InGaAl5P7 [R3m] was studied in DFT-HSE06, where its calculated band gap equals 1.78 eV.